r2SCAN gives Au8Si [I4/mmm, no. 139] (remark: elastically unstable) a 11 component of the elastic stiffness tensor in Voigt notation of 155 GPa, a 12 component of the elastic stiffness tensor in Voigt notation of 137 GPa, a 13 component of the elastic stiffness tensor in Voigt notation of 145 GPa, a 33 component of the elastic stiffness tensor in Voigt notation of 153 GPa, a 44 component of the elastic stiffness tensor in Voigt notation of 16.7 GPa and a 66 component of the elastic stiffness tensor in Voigt notation of -1.7 GPa. r2SCAN predicts that ScCoC [P4_2/mmc, no. 131] has an elastic shear modulus of 74.2 GPa, an elastic modulus (E) of 191 GPa, a ν of 0.29, a volumetric mass density of 4.93 g/cm³, a bulk modulus (K) of 147 GPa and a universal anisotropy factor AU of 1.5.